Relaxed structures from a DFT study of the gas-phase reaction WCl5 + Si(NH2)(OSiH3)3 → W(NHSi(OSiH3)3)Cl4 + HCl; second reactant: a molecular model of an amino group on oxide, surface modeled: silicon oxynitride

They can include metastable forms and fragments. Learned potentials proposed many of the starting structures.

A free molecule (4 Cl, 10 H, 1 N, 3 O, 4 Si and 1 W atoms, doublet), relaxed in ωB97X-D3(BJ):
23
pbc="F F F"
W 2.929 -0.184 0.157
Cl 1.913 1.497 -1.087
Cl 3.502 -1.253 -1.734
Cl 3.881 -1.84 1.452
Cl 3.989 1.394 1.368
N 1.243 -0.708 0.826
H 1.272 -1.459 1.512
Si -0.388 -0.312 0.322
O -0.586 -0.602 -1.251
Si -0.715 0.143 -2.715
H -0.947 1.596 -2.538
H -1.875 -0.464 -3.414
H 0.518 -0.096 -3.5
O -0.792 1.196 0.7
Si -0.264 2.653 1.252
H 1.059 2.498 1.903
H -0.181 3.615 0.13
H -1.252 3.135 2.249
O -1.294 -1.36 1.163
Si -2.693 -2.18 0.861
H -3.343 -2.462 2.163
H -3.591 -1.355 0.014
H -2.386 -3.454 0.166

The reactants' complex (5 Cl, 11 H, 1 N, 3 O, 4 Si and 1 W atoms, doublet), relaxed in ωB97X-D3(BJ):
25
pbc="F F F"
W 0.939 2.747 -0.823
Cl 1.246 3.236 -3.065
Cl 2.934 1.649 -0.772
Cl 1.643 4.797 -0.194
Cl -1.289 3.175 -1.015
Cl 0.597 2.152 1.411
N 0.253 0.726 -1.573
H -0.508 0.927 -2.219
H 1.018 0.383 -2.15
Si -0.259 -0.559 -0.45
O 0.99 -0.966 0.463
Si 1.805 -0.942 1.898
H 2.357 -2.307 2.084
H 2.909 0.039 1.839
H 0.874 -0.632 3.006
O -1.562 -0.052 0.32
Si -2.344 0.536 1.649
H -1.56 0.244 2.87
H -2.574 1.988 1.5
H -3.646 -0.173 1.718
O -0.639 -1.794 -1.425
Si -0.766 -3.433 -1.294
H -1.043 -3.802 0.118
H 0.503 -4.062 -1.734
H -1.879 -3.879 -2.164
